DFT results

InP, Sb incorporated on the In sublattice (Sb_In), in its lowest form at each charge by r²SCAN → isotropic principal value of the elastic dipole (positive if it expands the crystal) (charge +2, Fermi level at the valence band top) 2.8 eV
MgO, Tc incorporated on the Mg sublattice (Tc_Mg), charge +1, spin 1, about D4h symmetry, nucleus: O with 6 Mg at 2.07 to 2.12 Å, 4.69 Å from the atom with the most spin, mean of 16 alike by PBEsol on HSE06 geometries → isotropic ¹⁷O hyperfine coupling a -0.29 MHz, axial ¹⁷O hyperfine coupling b (A∥ = a + 2b) -0.18 MHz, quadrupole coupling eQVzz/h of ¹⁷O -0.11 MHz, net spin on the atom (in its Voronoi cell) 0.001 electrons
Os2Al3 [I4/mmm], freestanding 1.34-nm-diameter nanowire oriented along the [100] direction, 32 atoms per repeat, as Al19Os13, 300 K, current along the wire by PBEsol + non-self-consistent spin-orbit coupling on rescaled r2SCAN geometries (remark: not checked against measurements; functionals differ widely on its moments; its moments gain little, and may vanish with more k-points) → ballistic conductance 10.6 G₀, ballistic conductance per cross-sectional area 0.585 ×10¹⁵ S/m², ratio to the bulk's ballistic conductance per area 1.03, ratio to the bulk's conductivity (at the same constant relaxation time) 0.854
AlN, Ti–H complex (Ti_Al–H_i), net spin 0 μB at charge 0 and 1 μB at charge -1 by HISS + one-dimensional multiphonon theory with HSE06 coupling (remark: from an extrapolated curve; such values missed their lab check badly, and real capture can be far faster) → direct multiphonon capture cross-section at 300 K (electron capture at charge 0) 1.2e-20 cm²
α-cristobalite SiO2(101) surface with 4.9 single silanol groups per nm², band of the antisymmetric deformation of CH3 bonded to Hf (2 modes per cell) at the reacting site after the step O-H* + HfCp2Me2 → O-Hf(C5H5)2Me* + CH4, 1.6 nm² cell by r2SCAN+rVV10 (remark: such values missed their lab check in r2SCAN+rVV10; the product may have lower forms) → harmonic wavenumber of the band's lowest mode 1442 cm-1, harmonic wavenumber of the band's highest mode 1450 cm-1
Hf0.5Zr0.5O2 (polar orthorhombic Pca2₁) doped with Er on 6.25% of the cation sublattice and charge-balanced by vacancies on 1.56% of O sites, (001) film at +2% biaxial strain, one quasi-random Hf15Zr15Er2O63 cell, uniform polarization reversal through the tetragonal structure by r2SCAN+rVV10 (remark: the tetragonal structure is no minimum here, so the path may pass by others; 4f levels left out) → volume per cation site (at the transition state) 34.90 Å³, calculated band gap (at the transition state) 4.2 eV
aqueous-phase rupture of the Si–O linkage by H2O in tin silicate modeled as the cluster SiF3-OSn(OH)3, 3 further explicit waters, in pure water, associative path by r2SCAN-D4/SMD//B3LYP-D4 (remark: this method missed its lab check; includes the metal's uptake of water; the metal may hold too few waters; forms with a further bridge, which can be much lower, were left out) → Gibbs energy of the reactant complex relative to the separated reactants (25 °C) -58.5 kJ/mol, Gibbs energy of the first transition state relative to the separated reactants (Si-O forms, 25 °C) -27.7 kJ/mol, Gibbs energy of the first intermediate relative to the separated reactants (adduct, 25 °C) -35.7 kJ/mol, Gibbs energy of the second intermediate relative to the separated reactants (adduct, 25 °C) -50.1 kJ/mol, Gibbs energy of the third transition state relative to the separated reactants (2 H transfers, 25 °C) -25.1 kJ/mol, Gibbs energy of the third intermediate relative to the separated reactants (adduct, 25 °C) -41.1 kJ/mol
Al segregant at the N-terminated Mo(110)/WC-type TaN(0001) coincidence interface, one solute atom per 1.05 nm², matched at 15:14 surface cells, rotated by 0.4°, TaN strained by 1.4% and -0.7% by r²SCAN (remark: not checked against measurements; an idealized interface, with no sites tried inside the TaN; the fracture surfaces are metastable) → free-surface segregation energy from a substitutional site in bulk Mo (negative if bound) (solute on the TaN fracture surface) -1.48 eV
monoclinic HfO2, In–Si complex (In_Hf–Si_Hf), charge 0, spin 1/2, about C1 symmetry, nucleus: Si with 5 O at 1.67 to 1.84 Å, part of the defect, 1.73 Å from the atom with the most spin by PBEsol on HSE06 geometries (remark: a lower, rearranged state exists) → net spin on the atom (in its Voronoi cell) -0.002 electrons
amorphous Ga2O3, O atom (bonded to 3 Ga; 3.71 Å from the defect) at interstitial H (charge -1; as a hydroxyl; nearest metals Ga at 2.5 Å, Ga at 2.5 Å, Ga at 2.7 Å, Ga at 3.2 Å and Ga at 3.2 Å) by r²SCAN (remark: such values missed their lab check; a learned potential made the glass; metals trap two of the electrons) → quadrupole coupling C_Q of ¹⁷O 5.73 MHz, field-gradient asymmetry η 0.36
amorphous In-Ga-Zn oxide (In:Ga:Zn = 1:4:1), O atom (bonded to 3 Ga; 3.31 Å from the defect) at an O vacancy holding one H (charge -1; as H on metal; the missing O was bonded to 1 In, 1 Ga and 1 Zn; nearest metals Ga at 1.5 Å, In at 1.8 Å, Zn at 2.3 Å, In at 3.4 Å and Ga at 3.6 Å) by HSE06 on r2SCAN geometries (remark: such values missed their lab check; a learned potential made the glass; metals trap two of the electrons, and in HSE06 such forms are almost never as stable as charge +1) → quadrupole coupling C_Q of ¹⁷O 4.59 MHz
hydroxylated anatase TiO2(001) slab with 4.7 terminally bound OH per nm² of surface, Mo atom (bonded to O and 4 Cl, and to O of the surface) of intact adsorbed MoOCl4, coverage 0.78 per nm² by HSE06 ΔSCF on r2SCAN+rVV10 geometries (remark: its lab check passed, but had no case like this; the real surface's full reconstruction is left out; its calibration, in a metal, may not carry over; less sure, as electrons probably drifted into a level that the hole pulls down; functionals disagree widely; less sure for a transition metal in a compound) → core-level Mo 3d5/2 binding energy (from the vacuum level of the adsorbate-free surface, calibrated to one measured line) 239.55 eV